Simulation summary

Calculations on a Zn atom (bonded to 3 O; to 4 O without the defect; 2.49 Å from the defect) at an O vacancy (charge 0; the missing O was bonded to 1 In, 1 Ga and 2 Zn; nearest metals Ga at 1.7 Å, In at 1.8 Å, Zn at 2.5 Å, Zn at 2.6 Å and Ga at 3.4 Å) in melt-quenched amorphous InGaZnO4 (quench rate 270 K/ps) with r2SCAN (remark: not checked against measurements; a learned potential made the glass; with the core hole its sign may differ) yield a Zn 1s binding energy shift without final-state effects, relative to the Zn average in the defect-free film of 1.08 eV and a Zn 1s binding energy shift in the initial-state approximation, relative to the same atom without the defect of 0.79 eV.